Calculated properties

## OH-terminated α-cristobalite SiO2(101) with 4.9 single Si-OH groups per nm², band of the antisymmetric In-C stretch of CH3 bonded to In (one mode per cell) at the reacting site after the step Hf-O-H* + InMe3 → Hf-O-InMe2* + CH4 (earlier: HfCl4 binds at O-H and loses Cl as HCl, then H2O replaces the grafted group's Cl with OH, releasing HCl (three times)), 1.6 nm² per periodic cell
r²SCAN+rVV10 results
remark: not checked against measurements; the product may have lower forms
infrared intensity (per cell, field normal to the surface): 9.0 km/mol